First-principles data

Compound; Case; Theory; Remark; Result
non-crystalline Ga-Zn oxide of metal composition Ga:Zn = 2:1; "O atom (bonded to 2 Ga and 2 Zn; to 2 Ga and 1 Zn without the defect; 3.26 Å from the defect) at interstitial H (charge +1; as a hydroxyl; nearest metals Ga at 2.3 Å, Zn at 2.6 Å, Zn at 2.6 Å, Ga at 3.0 Å and Zn at 3.3 Å)"; r2SCAN meta-GGA; "such values missed their lab check; a learned potential made the glass"; "¹⁷O QCC (C_Q) -3.05 MHz; η (EFG) 0.46"
amorphous Ga-Zn oxide (Ga:Zn = 5:1); "O atom (neighbours Ga at 1.86 Å (which has 3 O), Ga at 1.87 Å (4 O), Ga at 2.18 Å (4 O); 2.77 Å from the defect) at an O vacancy with one H 2.4 Å away (charge -1; as H on metal; the missing O was bonded to 2 Ga and 1 Zn; the metals nearest to the vacant site are Ga at 1.5 Å, Zn at 1.7 Å, Ga at 2.1 Å, Ga at 2.6 Å and Ga at 2.9 Å)"; r2SCAN meta-GGA; "such values missed their lab check; a learned potential made the glass; metals trap two of the electrons"; "¹⁷O QCC (C_Q) 5.52 MHz; η (EFG) 0.80"
amorphous InGaZnO4; "O atom (bonded to 3 In and 1 Ga; to 2 In and 1 Ga without the defect; 3.54 Å from the defect) at an O vacancy holding two H (charge 0; as one H on metal and a hydroxyl; the missing O was bonded to 3 In; nearest metals In at 2.0 Å, In at 2.2 Å, In at 2.3 Å, Zn at 3.0 Å and In at 3.2 Å)"; LAK on r2SCAN geometries; "such values missed their lab check; a learned potential made the glass; includes a lasting rearrangement of the glass"; ¹⁷O QCC (C_Q) -2.40 MHz
amorphous In-Ga-Zn-O (In:Ga:Zn = 1:4:1); "O atom (bonded to 1 In and 2 Ga; 2.91 Å from the defect) at an O vacancy holding one H (charge -1; as H on metal; the missing O was bonded to 1 In, 2 Ga and 1 Zn; nearest metals Zn at 2.1 Å, In at 2.2 Å, Ga at 2.2 Å, Ga at 2.8 Å and Zn at 3.1 Å)"; LAK on r2SCAN geometries; "such values missed their lab check; a learned potential made the glass; it may ionize in a larger cell; metals trap two of the electrons, and in HSE06 such forms are almost never as stable as charge +1"; ¹⁷O QCC (C_Q) 5.73 MHz
non-crystalline Ga-Zn oxide of metal composition Ga:Zn = 1:1; O atom (bonded to 3 Ga at 1.84 to 1.98 Å), defect-free, quenched sample 4; r2SCAN meta-GGA; "such values missed their lab check; a learned potential made the glass"; "¹⁷O QCC (C_Q) 5.11 MHz; η (EFG) 0.48"
amorphous Ga-Zn oxide (Ga:Zn = 1:5); "O atom (bonded to 3 Zn; 3.16 Å from the defect) at interstitial H (charge -1; as a hydroxyl; nearest metals Ga at 2.4 Å, Zn at 2.6 Å, Zn at 2.7 Å, Zn at 2.8 Å and Zn at 2.8 Å)"; r2SCAN meta-GGA; "such values missed their lab check; a learned potential made the glass; metals trap two of the electrons, and in HSE06 such forms are almost never as stable as charge +1; includes a lasting rearrangement of the glass"; "¹⁷O QCC (C_Q) 3.97 MHz; η (EFG) 0.28"
amorphous In-Ga oxide (In:Ga = 3:1); O atom (bonded to 2 In and 2 Ga at 1.84 to 2.36 Å), defect-free, quenched sample 6; HSE06 on r2SCAN geometries; "such values missed their lab check; a learned potential made the glass"; ¹⁷O QCC (C_Q) -2.72 MHz
amorphous In-Ga oxide (In:Ga = 2:1); "O atom (bonded to 2 In and 1 Ga; 3.40 Å from the defect) at an O vacancy holding two H (charge +2; as one H on metal and a hydroxyl; the missing O was bonded to 4 In; nearest metals In at 2.1 Å, In at 2.2 Å, In at 2.5 Å, In at 2.6 Å and Ga at 3.6 Å)"; LAK on r2SCAN geometries; "such values missed their lab check; a learned potential made the glass"; ¹⁷O QCC (C_Q) 4.80 MHz
non-crystalline In-Ga oxide of metal composition In:Ga = 1:1; "O atom (bonded to 1 In and 2 Ga; 3.63 Å from the defect) at an O vacancy holding one H (charge -1; as H on metal; the missing O was bonded to 1 In and 2 Ga; nearest metals Ga at 1.7 Å, In at 2.0 Å, Ga at 3.0 Å, Ga at 3.5 Å and Ga at 3.5 Å)"; LAK on r2SCAN geometries; "such values missed their lab check; a learned potential made the glass; it may ionize in a larger cell; metals trap two of the electrons, and in HSE06 such forms are almost never as stable as charge +1; includes a lasting rearrangement of the glass"; ¹⁷O QCC (C_Q) 4.19 MHz
non-crystalline In-Ga oxide of metal composition In:Ga = 1:5; "O atom (bonded to 3 Ga; 2.98 Å from the defect) at interstitial H (charge -1; as a hydroxyl; nearest metals Ga at 2.4 Å, Ga at 2.7 Å, In at 2.7 Å, Ga at 2.8 Å and In at 3.2 Å)"; r2SCAN meta-GGA; "such values missed their lab check; a learned potential made the glass; it may ionize in a larger cell; metals trap two of the electrons, and in HSE06 such forms are almost never as stable as charge +1"; "¹⁷O QCC (C_Q) 4.27 MHz; η (EFG) 0.66"
amorphous In-Ga-Zn-O (In:Ga:Zn = 5:1:3); O atom (bonded to 3 In and 1 Ga at 2.13 to 2.29 Å), defect-free, quenched sample 6; HSE06 on r2SCAN geometries; "such values missed their lab check; a learned potential made the glass"; ¹⁷O QCC (C_Q) 3.28 MHz
non-crystalline In-Zn oxide of metal composition In:Zn = 2:1; O atom (bonded to 3 In at 2.09 to 2.12 Å), defect-free, quenched sample 6; r2SCAN meta-GGA; "such values missed their lab check; a learned potential made the glass"; "¹⁷O QCC (C_Q) 4.90 MHz; η (EFG) 0.57"
amorphous In-Zn oxide (In:Zn = 1:2); "O atom (bonded to 2 In and 2 Zn; 2.51 Å from the defect) at interstitial H (charge +1; as a hydroxyl; nearest metals Zn at 2.3 Å, Zn at 2.5 Å, In at 2.7 Å, In at 2.7 Å and In at 2.7 Å)"; r2SCAN meta-GGA; "such values missed their lab check; a learned potential made the glass"; "¹⁷O QCC (C_Q) -2.51 MHz; η (EFG) 0.73"
amorphous In-Ga-Zn-O (In:Ga:Zn = 3:1:1); "O atom (bonded to 4 In; 3.31 Å from the defect) at an O vacancy holding two H (charge 0; as two H on metals; the missing O was bonded to 1 In and 2 Ga; nearest metals Ga at 2.0 Å, Ga at 2.2 Å, In at 2.7 Å, In at 3.4 Å and In at 3.6 Å)"; r2SCAN meta-GGA; "such values missed their lab check; a learned potential made the glass"; "¹⁷O QCC (C_Q) 2.04 MHz; η (EFG) 0.67"
amorphous In-Ga-Zn oxide (In:Ga:Zn = 2:1:3); O atom (bonded to 2 In and 2 Zn at 1.88 to 2.35 Å), defect-free, quenched sample 4; HSE06 on r2SCAN geometries; "such values missed their lab check; a learned potential made the glass"; ¹⁷O QCC (C_Q) 2.46 MHz
non-crystalline In2O3; "O atom (of a hydroxyl; neighbours In at 2.35 Å (which has 7 O), In at 2.43 Å (5 O), In at 2.46 Å (5 O); H at 0.969 Å; 0.97 Å from the defect) at interstitial H (charge -1; as a hydroxyl; nearest metals In at 2.6 Å, In at 2.7 Å, In at 2.8 Å, In at 2.8 Å and In at 2.9 Å)"; r2SCAN meta-GGA; "such values missed their lab check; a learned potential made the glass; metals trap two of the electrons, and in HSE06 such forms are almost never as stable as charge +1; includes a lasting rearrangement of the glass"; "¹⁷O QCC (C_Q) -6.76 MHz; η (EFG) 0.27"